formula, symmetry, functional, electron effective mass [mₑ]
cesium yttrium manganese iodide (CsYMnI₆), No. 149, r²SCAN+U+rVV10, 1.60
C₁₉H₂₄N₄O₂, No. 1, r²SCAN+rVV10, 2.60
C10H11Cl4GaN2, Cmc21, r²SCAN+rVV10, 36.00
lithium cerium yttrium selenide (Li₃Ce₂YSe₆), No. 12, r²SCAN, 0.96